[GGA-PBEsol] In2Al2N3P (Pm), neutral Al-on-In antisite (next to 2 N and 2 P), under -2.4% of biaxial strain in the (001) plane (on the ordered crystal's own axes), 32-atom cell: mean outward NN displacement Δr around the defect = -0.206 angstrom, displacement d_max of the most displaced host atom = 0.221 angstrom
[r²SCAN] La3Pd (Cmcm), neutral La-on-Pd antisite, 24-atom cell: mean outward NN displacement Δr around the defect = 0.229 angstrom, displacement d_max of the most displaced host atom = 0.336 angstrom